Calculated properties

crystal, space group, case, theory, remark, result
Si2CN4, #41, substitutional La impurity at the C site (LaC), G0W0@r²SCAN + r²SCAN relaxation energies, less sure for a partly filled d or f shell; an unsure finite-size correction; a charge may not be stable; the host's gap may be too narrow; not converged with the cell's size; not checked against measurements, E(+2/+1) - E_VBM 2.37 eV
4H-SiC, -, "Al–Al defect pair (AlSi–AlSi), 4H polytype, charge -1, spin 1/2, on the hexagonal site of Si and the hexagonal site of Si, about Cs symmetry, nucleus: C with 3 Si at 1.85 to 1.87 Å and 1 Al at 2.01 Å, 3.14 Å from the atom with the most spin, mean of 2 alike", r²SCAN on HSE06 geometries, -, Voronoi spin population of the atom 0.145 electrons
amorphous InGaZnO4 quenched at 3 K/ps, -, "O atom (bonded to 2 In and 1 Ga at 1.81 to 2.20 Å), undefected host, quenched structure no. 6", r2SCAN, such values missed their lab check; a learned potential made the glass, ¹⁷O quadrupole coupling C_Q (eQV_zz/h) 5.47 MHz; asymmetry ηQ of the quadrupole coupling tensor 0.15
interstitial H near the interface of amorphous Al2O3 on ZnO(11-20), -, "d = 0.8 Å from interface 1 into ZnO, 1 O bond(s) for q = +1, 2 Zn bond(s) for q = -1", TASK, one site in one model; one charge is only metastable; not converged with the cell's size; its depth differs with its charge; the same calculation in HSE06 missed its lab check, "ε(+1/0) − E_VBM, ZnO 4.35 eV; ε(+1/-1) − E_VBM, ZnO 2.29 eV"
one adsorbed Mg atom on an Hf(0001) substrate, -, -, transition-state theory on PBEsol, "the same calculation in r2SCAN+rVV10 missed its lab check on barriers; only a scale, as the barrier is under 3 kT", k_hop per path along the easiest direction (T = 100 °C) 1.7e+11 s⁻¹; k_hop per path along the easiest direction (T = 250 °C) 3.8e+11 s⁻¹; k_hop per path along the easiest direction (T = 400 °C) 5.9e+11 s⁻¹
transition state in the aqueous oxidation of the Si-Si bond of SiH(OSiH3)(SiH3)-SiH3 (a cluster model of silicon's native oxide) by ClO⁻, -, "3 further explicit waters, etchant at 1 mol/L, one-step oxidation; at this point: 2 Si-O bonds form, Si-Si breaks and O-Cl breaks", B3LYP-D4/C-PCM, -, internuclear distance of the scissile Si–Si bond to the leaving group 2.358 Å; magnitude of the imaginary frequency ν‡ 102 cm⁻¹; bond-forming Si–O distance 2.322 Å; angle of the bond being formed to the leaving-group bond 77 °
diamond cubic Si, #227, "S–N defect pair (SSi–NSi), charge 0, spin 1/2, about C3v symmetry, nucleus: Si with 4 Si at 2.36 to 2.37 Å, 5.92 Å from the atom with the most spin, mean of 6 alike", HSE06, the cell is far too small for this state; sensitive to the k-mesh, Voronoi spin population of the atom 0.008 electrons; local s-channel spin population (PAW-sphere projection) 0.002 electrons; p-projected spin magnetization within the atom's PAW sphere 0.001 electrons
amorphous indium gallium zinc oxide with an atomic ratio of In:Ga:Zn = 1:3:6, -, "O atom (neighbours Ga at 1.86 Å (which has 5 O), Zn at 1.87 Å (4 O), Zn at 1.91 Å (4 O); 2.98 Å from the defect) at an O vacancy (charge +2; the missing O was bonded to 1 Ga and 3 Zn; nearest metals Zn at 1.7 Å, Ga at 2.3 Å, Ga at 2.6 Å, Zn at 2.8 Å and Zn at 2.8 Å), broadening width 1 eV, energies corrected to reproduce the experimental peak in ZnO", r²SCAN with half a core hole, not checked against measurements; a learned potential made the glass; includes a lasting rearrangement of the glass, "σ_peak (O K-edge absorption, 1st of 3 peaks) 1.05 Mb; maximum cross-section σ_max of O K-edge absorption peak 2 of 3 0.77 Mb; photoabsorption cross-section σ at the 3rd of 3 O K-edge peaks 0.77 Mb"
substitutional S on the O site near the interface of amorphous HfO2 on monolayer MoS2, -, "layer: amorphous HfO2, distance from interface 1: 1.2 Å, bonded atoms: 3 Hf", HSE06+D3(BJ), one site in one model; this method missed its lab check, "isotropic HFCC (33S) of the atom with the largest spin population, charge state +3 28.5 MHz"
the reaction Zn(C2H5)* + PtF6* → Zn(C2H5)F* + PtF5* on Pt(111), -, -, RPBE//rev-vdW-DF2, "the path may rise further; a lower minimum lies just before the saddle; only an estimate, as no saddle converged; further bonds break past the saddle", activation energy relative to the separately adsorbed reactants 0.46 eV
Os2Al3, I4/mmm, "free-standing 0.71 nm thick (001) film, 5 atomic layers, both faces Al-terminated and cut 1.26 Å above the next Os layer, 300 K, current along [010]", RPBE on rescaled r²SCAN geometries, not checked against measurements, ballistic conductance per unit width G/W 4.50 G₀/nm; area-normalized ballistic conductance 0.487 ×10¹⁵ S/m²; ballistic conductance per unit area normalised by its bulk value 0.907; conductivity relative to bulk at the same constant relaxation time 0.997
Cu, #225, "pair of substitutional Si and Ti atoms on the Cu sublattice, supercell, N_sites = 108", RPBE on rescaled r²SCAN geometries, "not checked against measurements; only an order of magnitude, with no vibrational entropy", log10 of the equilibrium association constant K = [XY]/([X][Y]) in dilute solution at 100 °C (pair and free-solute concentrations per host atom) 3.0; log10 of the equilibrium association constant K = [XY]/([X][Y]) in dilute solution at 400 °C (pair and free-solute concentrations per host atom) 2.2